| Compound | System | Functional | Remark | Optical charge-transition level from charge -1 to 0, relative to the 4H-SiC VBM [eV] | Reorganisation energy released in charge state 0 after vertical charge transition from -1 [eV] | Configuration-coordinate difference ΔQ between the 0 and -1 charge states [amu^½ Å] |
|---|---|---|---|---|---|---|
| interstitial carbon near the 4H-SiC(11-20)/SiO2 interface | 0.9 Å into the 4H-SiC from interface 1, bonded to 1 C + 2 Si at charge +2, bonded to 1 C + 3 Si at charge -2 | DFT-HSE06 | one site in one model; one charge is only metastable; a lower state of another sort isn't counted; the defect moves or rebonds away from this site; this method missed its lab check; includes rebonding | 1.65 | 2.20 | 10.4 |